Simulation summary

Al₆InN₇ (R3m), -0.5% uniaxial strain along [0001] | r2SCAN+D3(BJ) | volume: 11 Å³/atom
HfSc₂N₃ (Immm) | DFT (r2SCAN) | volume: 11 Å³/atom
B2BrI5 (Pm), at 6 GPa | r2SCAN+D3(BJ) | volume: 28 Å³/atom
AgSrSCl (P4/nmm) | r2SCAN+D3(BJ)-ATM | volume: 23 Å³/atom
GeSi₄C (Imm2) | DFT (r2SCAN) | volume: 17 Å³/atom
GaAl₃N₂AsP (Cm) | DFT-PBEsol | volume: 15 Å³/atom
α-ThSi2-type LaGe2 (I41/amd), +1% uniaxial strain along [001] | DFT (r2SCAN) | volume: 24 Å³/atom
In2Se5S (P1), +2% uniaxial strain along [001] | rVV10 | volume: 29 Å³/atom
Hg₅CdTe₆ (P3m1), -1.6% uniaxial strain along [0001] | DFT (LDA) | volume: 34 Å³/atom
Mo3Si4Ge2 (C2) | DFT (r2SCAN) | volume: 14 Å³/atom
PdPt3Sn4 (Pm) | DFT-PBEsol | volume: 19 Å³/atom
AlB₄N₅ (I-4m2) | DFT-PBEsol | volume: 7 Å³/atom
MoCoAl5 (P4/mmm) | optB88-vdW | volume: 15 Å³/atom
Al₅Ag₃ (Fmm2) | EAM (force field) | volume: 17 Å³/atom
AlNaS₂ (P-4m2) | r2SCAN+D3(BJ) | volume: 22 Å³/atom
Sc₅GdTeO₁₂ (P1) | MACE-MPA-0 (machine-learned potential) | volume: 12 Å³/atom